First-principles data

An Au-on-Ga substitution (Au_{Ga}) in AsGa (most stable configuration of each charge state) was studied in DFT (r2SCAN), where its V_rel (q = -2, EF = VBM) equals 6.2 Å³, its relaxation volume in charge state -2 with the Fermi level at the conduction band minimum equals -29.3 Å³, its gradient of formation energy against tensile biaxial strain, (001) plane, charge -2, p-type limit (EF at VBM) equals -32 meV/% and its formation energy strain slope, uniaxial tension ∥ [110], q = -2, EF − E_VBM = 0 equals -16 meV/%.

Within hybrid DFT (HSE06), the C–Ga complex (C_{O}–Ga_{Si}) in alpha-quartz O2Si [P3221, No. 154] (most stable configuration of each charge state) (remark: not checked against measurements) is found to have a V_rel (q = -1, EF = VBM) of 22.7 Å³ and a relaxation volume in charge state -1 with the Fermi level at the conduction band minimum of 5.9 Å³.

Within DFT (r2SCAN), Br migration by the interstitial mechanism in IrSi [Pnma] (at rest Br takes a site of Si and pushes that atom out, at the highest saddle for diffusion along [010], Br next to 4 Si and 4 Ir, host Si displaced off the lattice sites) (remark: rough, from a coarse k-mesh) is found to have a relaxation volume of 26.7 Å³.

F on O's site next to La on Hf's site in HfO2 [Pca21] (in its lowest form at each charge) was studied in hybrid DFT (HSE06) (remark: not checked against measurements), where its V_rel (q = -2, EF = VBM) equals 16.3 Å³, its relaxation volume in charge state -2 with the Fermi level at the conduction band minimum equals 13.5 Å³, its gradient of formation energy against tensile biaxial strain, (001) plane, charge -2, p-type limit (EF at VBM) equals -202 meV/% and its formation energy strain slope, uniaxial tension ∥ [100], q = -2, EF − E_VBM = 0 equals -47 meV/%.

The Sr–W complex (Sr_{Hf}–W_{Hf}) in HfO4Zr [Pc, No. 7] (ordered alloy, ground-state structure in each charge state) was studied in DD-r²SCAN (remark: not checked against measurements), where its V_rel (q = -2, EF = VBM) equals 12.8 Å³ and its relaxation volume in charge state -2 with the Fermi level at the conduction band minimum equals 8.5 Å³.

Within DFT (r2SCAN), the Ti–vacancy complex (Ti_{Ta}–V_{Ta}) in Ta [Im-3m, No. 229] (at the energy minimum of the migration path) (remark: a rival form or path lies close; the same calculation in PBEsol missed its lab check) is found to have a relaxation volume of -8.9 Å³.

Within DD-r²SCAN, Ga on Si's site next to Ga on Si's site in 4H-SiC [P63mc] (in its lowest form at each charge) (remark: the pair may not be bound; not checked against measurements) is found to have a V_rel (q = -2, EF = VBM) of 9.3 Å³, a relaxation volume in charge state -2 with the Fermi level at the conduction band minimum of 8.4 Å³, a gradient of formation energy against tensile biaxial strain, (001) plane, charge -2, p-type limit (EF at VBM) of -182 meV/%, a dE_f/dε for uniaxial stress ∥ [100] (ε > 0 in tension, q = -2, EF = E_VBM, min. over orientations) of -75 meV/% and a max ∂E_form/∂ε for [100] uniaxial stress, tension positive, maximum taken over orientations, charge state q = -2, εF = VBM of -68 meV/%.

Within hybrid DFT (HSE06), vanadium at an interstitial site in α-Al2O3 [R-3c, No. 167] (at the energy minimum of the migration path) (remark: not checked against measurements) is found to have a V_rel (q = +2, EF = VBM) of 14.0 Å³ and a relaxation volume in charge state +2 with the Fermi level at the conduction band minimum of 30.4 Å³.

The H–vacancy complex (H_{i}–V_{Au}) in Au [Fm-3m, No. 225] was studied in DFT (r2SCAN), where its Ω_rel (supercell size: 216 sites) equals -3.8 Å³, its separation between the defect atom and its nearest Au neighbour equals 1.84 Å, its separation between the H defect and the vacancy center equals 1.71 Å and its Bader charge on the H point-defect atom equals -0.02 e.

Within DFT (r2SCAN), the Ge–Zr complex (Ge_{Y}–Zr_{Y}) in cubic O3Y2 [Ia-3, No. 206] (most stable configuration of each charge state) (remark: not checked against measurements) is found to have a V_rel (q = -2, EF = VBM) of 5.1 Å³, a relaxation volume in charge state -2 with the Fermi level at the conduction band minimum of -3.6 Å³, a (dE_f/dε_∥)_min over orientations, (001) biaxial strain, tension positive, q = -2, EF = E_VBM of -108 meV/%, an upper bound over defect orientations of the formation energy change per unit tensile biaxial strain in the (001) plane, charge -2, Fermi level at VBM of -3 meV/%, a dE_f/dε for uniaxial stress ∥ [110] (ε > 0 in tension, q = -2, EF = E_VBM, min. over orientations) of -54 meV/% and a max ∂E_form/∂ε for [110] uniaxial stress, tension positive, maximum taken over orientations, charge state q = -2, εF = VBM of 51 meV/%.

Within DFT (r2SCAN), B trapped at a vacancy of Zr in ZrC [Fm-3m] (B next to 4 C, host C displaced off the lattice sites) (remark: rough, from a coarse k-mesh) is found to have a relaxation volume of -5.1 Å³.

I migration by the interstitial mechanism in PtAl2 [Fm-3m] (at rest I takes a site of Pt and pushes that atom out, at the highest saddle for diffusion in three dimensions, I next to 4 Pt and 4 Al, host Al displaced off the lattice sites) was studied in DFT (r2SCAN) (remark: rough, from a coarse k-mesh), where its relaxation volume equals 22.4 Å³.

The Y–vacancy complex (Y_{In}–V_{In}) in InP (at the energy minimum of the migration path) was studied in DFT (r2SCAN) (remark: a rival form or path lies close; an unsure charge correction; this method missed its lab check), where its V_rel (q = -3, EF = VBM) equals -9.9 Å³ and its relaxation volume in charge state -3 with the Fermi level at the conduction band minimum equals -50.9 Å³.

Cu on Zn's site next to In on Zn's site in wurtzite ZnO [P63mc] (in its lowest form at each charge) was studied in DD-r²SCAN (remark: not checked against measurements), where its relaxation volume in charge state 0 equals 7.7 Å³, its biaxial strain coefficient of the formation energy, (001) plane, tensile strain positive, charge state q = 0 equals -130 meV/%, its dE_f/dε for uniaxial stress ∥ [100] (ε > 0 in tension, q = 0, min. over orientations) equals -48 meV/% and its strain derivative of the defect formation energy for uniaxial stress along [100] (tensile strain positive), charge state 0, maximum over defect orientations equals -30 meV/%.

The Be–Si complex (Be_{C}–Si_{C}) in cubic diamond (C) (most stable configuration of each charge state) was studied in DD-r²SCAN (remark: the pair may not be bound), where its V_rel (q = -2, EF = VBM) equals 12.6 Å³, its relaxation volume in charge state -2 with the Fermi level at the conduction band minimum equals 10.9 Å³, its gradient of formation energy against tensile biaxial strain, (001) plane, charge -2, p-type limit (EF at VBM) equals -660 meV/%, its dE_f/dε for uniaxial stress ∥ [110] (ε > 0 in tension, q = -2, EF = E_VBM, min. over orientations) equals -335 meV/% and its max ∂E_form/∂ε for [110] uniaxial stress, tension positive, maximum taken over orientations, charge state q = -2, εF = VBM equals -318 meV/%.

Chlorine trapped by the niobium vacancy in NNb2 [P-31m, No. 162] (Cl with 5 Nb and 4 N neighbors) was studied in DFT (r2SCAN) (remark: rough, from a coarse k-mesh), where its relaxation volume equals 3.7 Å³.